First-principles data

GeTiO3 [P4mm] (at 4 GPa) was studied in AM05, where its hole mass (harmonic mean over directions) equals 0.571 m_e. ordered Sc0.2Al0.8N [Immm] was studied in PBEsol, where its hole mass (harmonic mean over directions) equals 0.498 m_e, its shear modulus (Hill average) equals 193.4 GPa, its Young's modulus (Hill average) equals 460.0 GPa, its median energy of the optical transitions equals 8.015 eV and its Poisson's ratio (Hill average) equals 0.189. Within EV93, Ba3In4O9 [R32] (remark: doubtful) is found to have a hole mass (harmonic mean over directions) of 1.685 m_e. Within r2SCAN, Ag3AuHg2O8 [P-1] (+2% uniaxial strain along [100], other dimensions held) is found to have a hole mass (harmonic mean over directions) of 3.513 m_e, an energy relative to the unstrained cell of 2.075 meV/atom and a uniaxial stress, positive in tension of 2.958 GPa. Within EV93, In2Al5P3As4 [R3m] (at 3 GPa) is found to have a hole mass (harmonic mean over directions) of 0.321 m_e. beta-Mg2P2O7 [C2/m] was studied in PBEsol (remark: doubtful), where its hole mass (harmonic mean over directions) equals 2.180 m_e. Within GLLB-SC, beta-Zn2V2O7 ([010]–[100] shear strain: +3.6%) is found to have a hole mass (harmonic mean over directions) of 2.271 m_e. Within r2SCAN+D3(BJ), AtIBr2 [Cmc21] is found to have a hole mass (harmonic mean over directions) of 1.658 m_e. Within rev-vdW-DF2, WSCl4 [P-1] (remark: doubtful) is found to have a hole mass (harmonic mean over directions) of 3.040 m_e. RbMg4PAs2 [P4/mmm] was studied in OFR2, where its hole mass (harmonic mean over directions) equals 0.742 m_e. Within PBEsol, CsZnBiBr6 [P-31c] is found to have a hole mass (harmonic mean over directions) of 3.480 m_e. Within TASK, Ca3PbSe4 [P4/mmm] is found to have a hole mass (harmonic mean over directions) of 0.213 m_e. MgBr2 [I-42d] was studied in PBEsol (remark: doubtful), where its hole mass (harmonic mean over directions) equals 3.497 m_e. Within r2SCAN, ordered In0.125Al0.875P0.25As0.75 [Pm] is found to have a hole mass (harmonic mean over directions) of 0.305 m_e. CO2 phase III (P = 2 GPa) was studied in LDA, where its hole mass (harmonic mean over directions) equals 2.562 m_e. ordered W0.75Mo0.25SeTe [Cm] ([100] axis strained uniaxially by +2%) was studied in rev-vdW-DF2 (remark: doubtful), where its hole mass (harmonic mean over directions) equals 0.593 m_e. Within r2SCAN, Sr2CaNBi [P4/mmm] is found to have a hole mass (harmonic mean over directions) of 0.160 m_e and a highest zone-centre vibration of the computed cell of 393.5 cm⁻¹. Within TPSS, ordered Ga0.6Al0.4As [I-4m2] ([100] axis strained uniaxially by -1.5%) is found to have a hole mass (harmonic mean over directions) of 0.157 m_e, an energy relative to the unstrained cell of 1.896 meV/atom and a uniaxial stress, positive in tension of -1.697 GPa. SrCa2WN4 [Pmn21] was studied in vdW-DF2 (remark: doubtful), where its hole mass (harmonic mean over directions) equals 1.956 m_e. Within r2SCAN+D3(BJ), C22H18N4O6S2 [P21/c] is found to have a hole mass (harmonic mean over directions) of 3.904 m_e. Within HSE06, ordered SrSi0.5Ge0.5H6 [R-3m] (+1.2% equibiaxial strain in (0001)) (remark: doubtful) is found to have a hole mass (harmonic mean over directions) of 0.724 m_e. Within LDA, Zn3STe2 [Imm2] is found to have a hole mass (harmonic mean over directions) of 0.199 m_e. Within r2SCAN+D3(BJ)-ATM, C6H14N2 [P21/c] is found to have a hole mass (harmonic mean over directions) of 2.269 m_e. ordered W0.5Mo0.5S0.5Se1.5 [Pm] was studied in mBJ, where its hole mass (harmonic mean over directions) equals 0.917 m_e. fcc Ar was studied in r2SCAN (remark: doubtful), where its hole mass (harmonic mean over directions) equals 3.552 m_e. C3H9ClSn [P21/m] was studied in r2SCAN+D3(BJ) (remark: doubtful), where its hole mass (harmonic mean over directions) equals 3.147 m_e. Within SCAN, ordered Cd0.75Mg0.25Se [R3m] is found to have a hole mass (harmonic mean over directions) of 0.301 m_e. Within LDA, Sr2Ta2O7 [Cmc21] ([010] axis strained uniaxially by +1.5%) (remark: doubtful) is found to have a hole mass (harmonic mean over directions) of 2.721 m_e. Within r2SCAN+rVV10, h-BN [P63/mmc] (-3% equibiaxial strain in (0001)) (remark: doubtful) is found to have a hole mass (harmonic mean over directions) of 0.974 m_e. InGa6N7 [R3] was studied in PBEsol, where its hole mass (harmonic mean over directions) equals 0.304 m_e. Within BEEF-vdW, CO [Pnma] (at 2 GPa) (remark: doubtful) is found to have a hole mass (harmonic mean over directions) of 4.838 m_e. Within PBEsol, Pb2CaB6O12 [R-3] is found to have a hole mass (harmonic mean over directions) of 1.622 m_e and a median energy of the optical transitions of 8.279 eV.